Calculated properties

* KIn(SO4)2 (No. 12): r²SCAN formation energy -1.8 eV per atom
* Mg2Pd3Si2 (No. 160): r²SCAN formation energy -0.6 eV per atom
* Ta3W (No. 65): r²SCAN formation energy 0.0 eV per atom
* TiVMnN (I4mm): r²SCAN formation energy -1.0 eV per atom
* Fe3Rh3Si2 (R3m): r²SCAN formation energy -0.5 eV per atom
* YNiRh2 (No. 166): r²SCAN formation energy -0.6 eV per atom
* ZnVO3F (P21/m): r²SCAN formation energy -2.4 eV per atom
* TlCu5V3O13 (No. 2): r2SCAN+U formation energy -1.6 eV per atom
* BiMn2I8 (No. 12): r2SCAN+U+rVV10 formation energy -0.5 eV per atom
* Sc6ZnTe2 (No. 189): r²SCAN formation energy -0.7 eV per atom
* Ca3Cu2Sn2P4 (No. 164): r2SCAN+rVV10 formation energy -0.8 eV per atom
* BaCuInF7 (No. 15): r2SCAN+U formation energy -3.0 eV per atom